Calculated properties

## PuInBr5 (space group P-1, triclinic)
r²SCAN+rVV10 results
net magnetic moment μ: 0.00 μ_B/atom

## InAg3La2 (space group Fmmm, orthorhombic)
r²SCAN results
mean La Bader volume: 23.8 Å^3
mean Ag Bader volume: 25.5 Å^3
mean In Bader volume: 27.4 Å^3

## Ru2Fe2V3 (space group R-3m, rhombohedral)
r²SCAN results
d ln M/d ln V: 4.17
K: 184 GPa

## AlAg6MgBa2 (space group R-3m, rhombohedral)
r²SCAN results
L* (CIELAB colour): 86
CIE a*: -1
color parameter b*: 15
CIELAB chroma C*: 15

## LaAuSb (space group P3m1)
r²SCAN+rVV10 results
formation energy from the elements: -1.05 eV per atom

## Fe4NiPd15 (space group P4/mmm)
r²SCAN results
bulk resistivity times mean free path along the axis where the product is largest: 15.5 ×10⁻¹⁶ Ω m²
charge-current spin polarization Pj: 68 %

## InLi2SbBr6 (space group R-3, rhombohedral)
r²SCAN+rVV10 results
effective mass of conduction electrons within the a–b plane: 0.80 mₑ
electron effective mass along [001]: 0.64 mₑ

## Bi3In2Ba2 (space group C2/m, monoclinic)
r²SCAN+rVV10 results
bulk resistivity times mean free path along the axis where the product is largest: 370 ×10⁻¹⁶ Ω m²

## RuMnAs (space group P-62m, hexagonal)
r²SCAN results
bulk resistivity times mean free path along the axis where the product is largest: 57.3 ×10⁻¹⁶ Ω m²
charge-current spin polarization Pj: -45 %

## Mg4AgAu5 (space group P4/mmm)
r²SCAN results
Re εr at 633 nm wavelength: -25
imaginary part of the dielectric constant at a wavelength of 633 nm: 11

## La3P2Se (space group Immm, orthorhombic)
r²SCAN+rVV10 results
stiffness coefficient c44: 31.8 GPa
stiffness coefficient c55: 78.6 GPa
stiffness coefficient c66: 32.0 GPa

## CsClF6 (space group R-3m)
HSE results
theoretical Eg (direct): 4.54 eV
theoretical SOC-corrected band gap: 4.38 eV